compound  symmetry  system  theory  remark  result
NaCd2ScSe3S  Cm, No. 8  -  DFT (PBEsol)  -  volume 28 Å³ per atom
LaLu3N2Se2F2  Cm, No. 8  -1% (010) biaxial strain  DFT (r2SCAN)  without LO-TO splitting  top optical phonon 599 cm⁻¹
SrPb5Te6  C2/m, No. 12  -  DFT (r2SCAN)  -  lattice constant a 8.050 Å; lattice constant b 13.94 Å; lattice constant c 8.048 Å; density 7.369 g/cm³; mean distance to the nearest neighbour 3.263 Å; β of the conventional cell 109.5 °
NbFeAs  F-43m, No. 216  -  DFT (LDA)  -  volume 15 Å³ per atom